| crystal | space group | functional | result |
|---|---|---|---|
| Ca2CdIn | #225 | r²SCAN | mass per unit volume 4.55 g/cm^3; ΔE vs. competing phases -10 meV/atom; cohesive energy (E_coh) 2.41 eV atom⁻¹; DOS at the Fermi level 0.46 per eV per atom |
| Ag2CdZn | #225 | r²SCAN | net magnetic moment μ 0.00 μB per atom |